First-principles data

PF adsorbed on the Ir(111) surface by rev-vdW-DF2 => minimum adsorbate–surface P–Ir distance 2.24 Å, F–P bond length in the adsorbate 1.59 Å